First-principles data

WC predicts that Ruddlesden-Popper Ba2SnO4 (space group I4/mmm) has a calculated energy band gap of 2.7 eV.
MS-B86bl predicts that MoPbO₂ (space group P3m1, No. 156) has a reflectivity R(λ = 589 nm) of 62.56 %, an index of refraction n for 589 nm light of 1.339, an extinction coefficient at 589 nm of 2.972, an index of refraction n for 193 nm light of 2.079 and an extinction coefficient at 193 nm of 1.094.